DFT results

According to r²SCAN+rVV10, Fm-3m KI(100) on F-43m ZnSe(100), fit 2 has a work of interfacial separation of 0.277 J m⁻², a minimum interfacial distance of 2.72 Å and an interfacial dipole shift of -1.06 eV.